Calculated properties

According to r²SCAN+D4, PtXeF8 (P-1, No. 2) has a mean atomic volume of 15.2 Å³ per atom.

According to r2SCAN, CeCdF6 (P21/m, No. 11) has a mean atomic volume of 12.8 Å³ per atom.